monoclinic CdMgPb4S2Se4 in Cm | LDA (remark: doubtful) | average electron effective mass: 0.25 m₀
orthorhombic BaHf2O6Pb in Imm2 | LDA | average electron effective mass: 0.40 m₀
rhombohedral HgPb4S5 in R-3m | PBEsol (remark: doubtful) | average electron effective mass: 0.17 m₀
rhombohedral AlO3Sc in R3c | r2SCAN (remark: doubtful) | average electron effective mass: 2.77 m₀
monoclinic AlAs3BIn in Cm | PBEsol (remark: doubtful: the gap is so narrow that the bands may be inverted) | average electron effective mass: 0.31 m₀
hexagonal CsSbZn in P-6m2 | r2SCAN | average electron effective mass: 0.07 m₀
monoclinic CdMgS2Te2Zn2 in Cm | optPBE-vdW | average electron effective mass: 0.12 m₀
tetragonal Cd3Mg2SeTe4 in I-4m2 | PBEsol+U | average electron effective mass: 0.09 m₀
tetragonal Al4GaP5 in I-4m2 | mBJ (remark: doubtful) | average electron effective mass: 0.37 m₀
monoclinic Mg2O7Sb2 in C2/m | HSE06 | average electron effective mass: 0.37 m₀
tetragonal H2SeSr2 in I4/mmm | PBEsol | average electron effective mass: 0.40 m₀
orthorhombic N4Sn3 in Pnma | PBEsol | average electron effective mass: 0.10 m₀
orthorhombic AgAuSe6Sr2Y2 in Amm2 | r²SCAN-L | average electron effective mass: 0.88 m₀
cubic IrLiO6Rb2 in Fm-3m | r2SCAN | average electron effective mass: 0.89 m₀
monoclinic O3PbSr in C2/m | r2SCAN | average electron effective mass: 0.34 m₀
monoclinic ClCs2HO in P21/m | r2SCAN | average electron effective mass: 0.41 m₀
rhombohedral Cd4PbS3Te2 in R3m | PBEsol (remark: doubtful: the gap is so narrow that the bands may be inverted) | average electron effective mass: 0.13 m₀
rhombohedral As5Ga7P2 in R3m | r2SCAN | average electron effective mass: 0.08 m₀
cubic Cl3PSr3 in Pm-3m | BEEF-vdW | average electron effective mass: 0.48 m₀
tetragonal AgMgO4Sb in I-4 | PBEsol+D3(BJ) | average electron effective mass: 0.37 m₀
rhombohedral AsInSeZn in R3m | PBEsol+D3 (remark: doubtful: the gap is so narrow that the bands may be inverted) | average electron effective mass: 0.03 m₀
orthorhombic Ba3S4Sr in Cmmm | r2SCAN (remark: doubtful) | average electron effective mass: 0.44 m₀
triclinic BrCl5Sc2 in P1 | r²SCAN+D3(BJ) (remark: doubtful) | average electron effective mass: 3.11 m₀
orthorhombic As2GeMg in Pna21 | r²SCAN+rVV10 | average electron effective mass: 0.39 m₀
rhombohedral AsBeCs2PRb2 in R3m | BEEF-vdW | average electron effective mass: 0.29 m₀
YRhH6 in R-3m | HSE06 | average electron effective mass: 0.50 m₀
triclinic BrCl5GaGeRb in P1 | PBEsol | average electron effective mass: 0.98 m₀
AsVO4 in I41/amd | r2SCAN | average electron effective mass: 0.74 m₀
cubic LiPtSiY in F-43m | LDA | average electron effective mass: 0.53 m₀
tetragonal GeHfO4 in I41/amd | r2SCAN | average electron effective mass: 0.47 m₀
Ba2Cu3AgO4 in C2/m | r2SCAN | average electron effective mass: 0.40 m₀
Na2CaPbCl6 in R3 | vdW-DF3-opt1 | average electron effective mass: 1.36 m₀